Within r2SCAN ΔSCF, Nb on W's site next to a vacancy of S in 2H-WS2 [P63/mmc] (2H polytype, at the measured lattice, charge -1, atom: S with 2 W at 2.37 Å and 1 Nb at 2.42 Å, 2.4 Å from the defect) (remark: such values missed their lab check, which had only other elements) is found to have a core-level S 2p binding-energy shift (relative to the perfect crystal) of -0.85 eV, an initial-state part of the S 2p shift (relative to the perfect crystal) of -0.86 eV and a final-state (screening) part of the S 2p shift (relative to the perfect crystal) of 0.01 eV.
Substitutional carbon on the oxygen site neighboring copper in an interstitial position in α-alumina [R-3c] (charge +1, spin 1, about C1 symmetry, nucleus: Al with 5 O at 1.84 to 2.04 Å and 1 C at 2.02 Å, 2.02 Å from the atom with the most spin) was studied in DFT-HSE06 (remark: the isotropic part lacks core polarization), where its principal ²⁷Al hyperfine value (smallest in size) equals 13.5 MHz, its principal ²⁷Al hyperfine value (middle in size) equals 13.6 MHz and its principal ²⁷Al hyperfine value (largest in size) equals 22.1 MHz.
An O atom (bonded to 4 In; 2.16 Å from the defect) at interstitial H (charge -1; as a hydroxyl; nearest metals Zn at 2.3 Å, In at 2.5 Å, In at 2.7 Å, In at 2.8 Å and In at 2.9 Å) in amorphous In-Zn oxide (In:Zn = 2:1) was studied in DFT-r2SCAN (remark: not checked against measurements; a learned potential made the glass; it may ionize in a larger cell; metals trap two of the electrons, and in HSE06 such forms are almost never as stable as charge +1; without the cell's charged background, about 0.2 eV higher per unit of positive charge; with the core hole its sign may differ), where its initial-state O 1s binding-energy shift (relative to its element's mean in the defect-free film) equals -0.25 eV and its initial-state O 1s binding-energy shift (relative to the same atom without the defect) equals -0.41 eV.
The 36 Ga atoms in amorphous Ga-Zn oxide (Ga:Zn = 1:1) (defect-free, quenched sample 8) was studied in DFT-r2SCAN (remark: not checked against measurements; a learned potential made the glass), where its mean initial-state Ga 1s binding-energy shift (of the 28 bonded to 4 O, relative to the mean of all) equals 0.05 eV and its mean initial-state Ga 1s binding-energy shift (of the 8 bonded to 5 O, relative to the mean of all) equals -0.17 eV.
Substitutional gallium on the tin site neighboring substitutional antimony on the tin site in rutile tin dioxide (charge +1, spin 1/2, about Cs symmetry) was studied in PBEsol on HSE06 geometries, where its net spin on all the Ga atoms equals -0.01 electrons, its net spin on all the O atoms equals 1.03 electrons, its net spin on all the Sb atoms equals 0.00 electrons and its net spin on all the Sn atoms equals -0.03 electrons.
Within DFT-r2SCAN, chlorine substituting for oxygen in amorphous indium gallium zinc oxide (In:Ga:Zn = 1:1:4) (charge +1, as a chloride ion, with Cl bonded to Zn at 2.28 Å, Zn at 2.57 Å, In at 2.91 Å) (remark: a learned potential made the glass) is found to have a highest harmonic wavenumber of the defect's atoms, with the host held of 274 cm-1 and a Bader charge of that Cl of -0.68 e.
Substitutional sodium on the indium site in InAl3As4 [P-43m] (an ordered alloy) was studied in DD-RSH-CAM (remark: not converged with the cell's size), where its zero phonon line (electron capture at charge -1) equals 1.34 eV, its relaxation energy (electron capture at charge -1) equals 0.30 eV, its mean phonon energy (electron capture at charge -1) equals 30 meV, its lower bound on the Huang Rhys factor (electron capture at charge -1) equals 10.3, its classical barrier to nonradiative capture (electron capture at charge -1) equals 0.88 eV and its emission peak if radiative (electron capture at charge -1) equals 1.04 eV.
Within binary-encounter-Bethe (BEB) theory on G0W0 levels//ωB97X-D3(BJ), gaseous Ru(dmpd) (name: (2,4-dimethylpentadienyl)ruthenium) (remark: not checked against measurements) is found to have a peak total electron-impact ionization cross section of 28.4 Å² and an electron energy at the peak of the ionization cross section of 68 eV.